DFT results

According to RPBE//rev-vdW-DF2, Mo(CO)3 on Si-terminated Mo5Si3(110) (remark: the same calculation in rev-vdW-DF2 missed its lab check) has an energy of formation from Mo(s), CH4(g), H2O(g) and H2(g) of 5.30 eV.
According to rev-vdW-DF2, CH2CHCHC adsorbed on the W(110) surface (remark: this method missed its lab check) has a formation energy referenced to gas-phase CH4 and H2 of 2.28 eV.
At the rev-vdW-DF2 level, Al/Ir-terminated IrAl(110) with adsorbed CCHCHCHC (remark: this method missed its lab check) shows a formation energy referenced to gas-phase CH4 and H2 of 5.67 eV.
At the rev-vdW-DF2 level, Cp adsorbed on Al/Ni-terminated NiAl(110) precovered with 12.2 Al per nm² (1.64 nm² cell) (remark: this method missed its lab check on clean surfaces) shows a formation energy referenced to gas-phase CH4 and H2 of 5.03 eV.
According to optB88-vdW//rev-vdW-DF2, SiH3 adsorbed on Si-terminated tetragonal WSi2(112) (remark: the same calculation in rev-vdW-DF2 missed its lab check; some starts fell apart, so it may be short-lived) has a formation energy referenced to gas-phase SiH4 and H2 of -0.84 eV.
At the r2SCAN+rVV10//rev-vdW-DF2 level, CNH2 adsorbed on Si-terminated ZrSi2(021) (axes c < a < b) (remark: the same calculation in rev-vdW-DF2 missed its lab check) shows a formation energy relative to CH4(g), NH3(g) and H2(g) of 1.78 eV.
According to r2SCAN+rVV10//rev-vdW-DF2, NH adsorbed on Rh(111) precovered with 13.9 F per nm² (1.01 nm² cell) (remark: the same calculation in rev-vdW-DF2 missed its lab check on clean surfaces; the slab's lower magnetic state isn't used) has a formation energy referenced to gas-phase NH3 and H2 of 0.99 eV and a change in adsorbate binding energy from the clean surface (positive = weakened, negative = strengthened) of 1.27 eV.
At the RPBE//rev-vdW-DF2 level, additional H adatom on Ru(0001) already carrying 13.8 H atoms/nm² (1.02 nm² cell) (remark: the same calculation in rev-vdW-DF2 missed its lab check on clean surfaces) shows a formation energy relative to H2(g) of -0.35 eV and a change in adsorbate binding energy from the clean surface (positive = weakened, negative = strengthened) of 0.12 eV.
At the optB88-vdW//rev-vdW-DF2 level, SiF(ads) on Si-precovered Mo(110) with an Si areal density of 14.3 × 10^14 cm⁻² (1.12 nm² cell) (remark: the same calculation in rev-vdW-DF2 missed its lab check on clean surfaces) shows a formation energy relative to HF(g), SiH4(g) and H2(g) of -1.31 eV and a change in adsorbate binding energy from the clean surface (positive = weakened, negative = strengthened) of 1.31 eV.
At the r2SCAN meta-GGA level, O_i in a-In-Ga-Zn-O (In:Ga:Zn = 2:3:1) (at a site where it rests at charge 0 as a peroxide ion, with O bonded to In at 2.11 Å, In at 2.17 Å, and O bonded to In at 2.12 Å, In at 2.12 Å, Fermi level at the conduction band minimum, against ½O2) (remark: a learned potential made the glass; not checked against measurements, and a related check on crystals missed; one site in one model) shows a defect formation energy E^f[X^q] for q = 0 of 1.04 eV and a defect formation energy E^f[X^q] for q = -2 of -1.25 eV.
At the rev-vdW-DF2 level, Hf/N-terminated HfN(100) with adsorbed Hf(NH3)I3 (remark: this method missed its lab check; the program warned about an electronic state) shows an energy of formation from Hf(s), HI(g), NH3(g) and H2(g) of -7.77 eV.
At the RPBE//rev-vdW-DF2 level, SiBrCl2 on Si-terminated Mo3Si(110) (remark: the same calculation in rev-vdW-DF2 missed its lab check) shows a formation energy referenced to gas-phase HCl, SiH4, HBr and H2 of -2.67 eV.
According to r2SCAN meta-GGA, Cl on O's site in amorphous In-Zn oxide (In:Zn = 2:1) (at an O site originally bonded to Zn at 1.96 Å, Zn at 2.04 Å, In at 2.13 Å, In at 2.20 Å, Fermi level at the conduction band minimum, against ½Cl2 and ½O2) (remark: a learned potential made the glass; not checked against measurements; one site in one model) has a defect formation energy E^f[X^q] for q = +1 of 1.24 eV.
At the HISS level, interstitial H near the interface of SiO2 on Si0.75Ge0.25(001) strained to Si (0.9 Å into the Si0.75Ge0.25 from interface 2, bonded to 2 Si at charge +1, bonded to 1 Si at charge -1, Fermi level at the VBM of Si0.75Ge0.25, against H2 molecules) (remark: one site in one model; not checked against measurements) shows an E^f (q = +1) of 0.58 eV, an E^f (q = 0) of 1.56 eV and an E^f (q = -1) of 2.23 eV.
According to RPBE//rev-vdW-DF2, Si(CH3)(CHCH2) adsorbed on Al-terminated theta-CuAl2(001) (remark: the same calculation in rev-vdW-DF2 missed its lab check) has a formation energy relative to CH4(g), SiH4(g) and H2(g) of 2.38 eV.
According to DD-PBE0, interstitial molecular N2 in amorphous In-Ga-Zn-O with In:Ga:Zn of 5:1:3 (at a site beside a void where it rests at charge 0 as an N2 molecule, with N bonded to no metal, and N bonded to no metal, Fermi level at the conduction band minimum, against N2 gas) (remark: a learned potential made the glass; not checked against measurements; without dispersion; one site in one model) has a defect formation energy E^f[X^q] for q = 0 of 0.88 eV.
According to rev-vdW-DF2, CH2NCH2 adsorbed on δ-Ni2Si(100) (b < a < c setting) with Ni termination (remark: this method missed its lab check) has a formation energy relative to CH4(g), NH3(g) and H2(g) of 2.20 eV.
According to optB88-vdW//rev-vdW-DF2, SiH adsorbed on the Ni(111) surface (remark: the same calculation in rev-vdW-DF2 missed its lab check) has a formation energy referenced to gas-phase SiH4 and H2 of -1.12 eV.
At the RPBE//rev-vdW-DF2 level, Cp adsorbed on Ir(111) precovered with 5.8 O per nm² (1.03 nm² cell) (remark: the same calculation in rev-vdW-DF2 missed its lab check on clean surfaces) shows a formation energy referenced to gas-phase CH4 and H2 of 6.13 eV and a change in adsorbate binding energy from the clean surface (positive = weakened, negative = strengthened) of 0.52 eV.
At the HSE06 hybrid DFT level, extra H atom at an interstitial site near the amorphous Al2O3/amorphous InGaZnO4 interface (5.2 Å into the amorphous Al2O3 from interface 2, bonded to 1 O at charge +1, bonded to 1 Al at charge -1, Fermi level at the VBM of amorphous InGaZnO4, against H2 molecules) (remark: one site in one model; not checked against measurements) shows an E^f (q = +1) of -3.05 eV, an E^f (q = 0) of 2.52 eV and an E^f (q = -1) of 4.43 eV.
According to r2SCAN meta-GGA, extra H atom at an interstitial site near the amorphous Hf0.5Zr0.5O2/amorphous SiO2 interface (0.1 Å into the amorphous Hf0.5Zr0.5O2 from interface 1, bonded to 1 O at charge +1, bonded to 1 Hf at charge -1, Fermi level at the VBM of amorphous Hf0.5Zr0.5O2, against H2 molecules) (remark: one site in one model; not checked against measurements) has an E^f (q = 0) of 2.28 eV.
According to r2SCAN+rVV10//rev-vdW-DF2, Al(CH3CH(CH2)CH3) adsorbed on Al-terminated RuAl(100) (remark: the same calculation in rev-vdW-DF2 missed its lab check) has a formation energy relative to Al(s), CH4(g) and H2(g) of 3.35 eV.
According to HSE06 hybrid DFT, Cl on O's site in amorphous Ga-Zn oxide (Ga:Zn = 1:5) (at an O site originally bonded to Zn at 1.90 Å, Zn at 1.95 Å, Zn at 1.99 Å, Zn at 2.06 Å, Fermi level at the conduction band minimum, against ½Cl2 and ½O2) (remark: a learned potential made the glass; not checked against measurements; one site in one model) has a defect formation energy E^f[X^q] for q = +1 of 1.76 eV.
At the rev-vdW-DF2 level, CH2CC adsorbed on the Co(0001) surface (remark: this method missed its lab check) shows a formation energy referenced to gas-phase CH4 and H2 of 3.59 eV.